Calculated properties

crystal  symmetry  case  theory  remark  highest phonon wavenumber at q = 0 (without LO–TO splitting) [cm⁻¹]
PbSnS2  P63mc, No. 186  keeping the CdSnS2 lattice  r2SCAN+rVV10  without LO-TO splitting  316
YCuSn  P4/nmm, No. 129  -  PBEsol  without LO-TO splitting  193